DFT results

We ran DFT (PBEsol) on Pb3SSeTe (P3m1) and found that its compression modulus is 52 GPa.
When rhombohedral Bi2Se3 is calculated with HSE06 hybrid DFT, the calculated minimum direct energy gap is 0.560 eV. When it is measured, the band gap is 0.3 eV (298 K).
When La6ZnAlC2 (P4/mmm) is calculated with DFT (PBEsol), the DOS near EF (about ±0.2 eV) is 1.049 states/eV per atom.
When In4NAs3 (Cmmm) is calculated with DFT (PBE), the DOS near EF (about ±0.2 eV) is 0.445 states/eV per atom.
When CaGa2H2 (P-3m1) (on the lattice of BaGa2H2) is calculated with WC, the calculated VBM–CBM gap is 0.00 eV.
When Ru3Ir2Co (P-3m1) is calculated with DFT (PBEsol), the cell parameter a is 2.660 Å, the lattice parameter c is 12.90 Å, the ρ is 15.68 g/cm^3, the nearest-neighbor distance averaged over all atoms is 2.607 Å, the shortest center-to-vertex distance in the Co coordination polyhedron is 2.554 Å and the longest Co bond length in the first coordination shell is 2.660 Å.
We ran rev-vdW-DF2 on SnGe3S2Se2 (Pm) and found that its heat of formation is -0.35 eV atom⁻¹.
We ran DFT (PBEsol) on BaPbSn2O6 (Amm2) (-1% biaxial strain in the (001) plane) and found that its strain energy per atom is 2.628 meV per atom and its direction-averaged in-plane stress σip (positive for tension) is -3.103 GPa.
We ran PBE+D3(BJ) on VMoSSeTe2 (P3m1) (at 1.5 GPa) and found that its atomic volume is 20.3 Å3/atom.
When RhCoNi2 (C2/m) is calculated with r2SCAN meta-GGA, the net spin moment is 1.07 Bohr magnetons per atom.
When Ba2ScTaO6 (Pmm2) is calculated with DFT (PBE), the heat of formation is -3.11 eV atom⁻¹.
We ran DFT-LDA on Zr2CN (P4/mmm) and found that its heat of formation is -1.59 eV atom⁻¹.